With GGA-PBE, we obtain for ScMn6Ga2Ge4 (P6/mmm, no. 191) a maximum on-site magnetic moment of 1.92 μB, an abs((N_↑ − N_↓)/(N_↑ + N_↓)) at E_F of 31 % and a FM stabilisation energy against the most favourable competing order of 23 meV per magnetic atom.

Calculations on CdP8Te (Pc) with r²SCAN+rVV10 yield a cell volume per atom of 23.3 Å^3/atom.

Calculations on TlSr2InCl6 (Amm2, no. 38) with r²SCAN+rVV10 yield a theoretical band-gap energy of 3.64 eV.

Calculations on PbGe2O6 (P-31m) with HSEsol yield a cell volume per atom of 10.4 Å^3/atom.

Calculations on Ba4Fe3ZrO12 (Im-3, no. 204) with GGA-PBE yield a maximum on-site magnetic moment of 2.83 μB, a net magnetization of 0.52 T and a FM stabilisation energy against the most favourable competing order of 27 meV per magnetic atom.

With r²SCAN+rVV10, we obtain for CdXe2Br2 (P-3m1, no. 164) a cell volume per atom of 38.3 Å^3/atom.

Calculations on Zn2Al3Hf2N7 (R3m, no. 160) with r²SCAN yield a cell volume per atom of 11.4 Å^3/atom.

Calculations on Cs2PdI6 (I4/mmm) with r²SCAN+rVV10 yield a cell volume per atom of 40.5 Å^3/atom.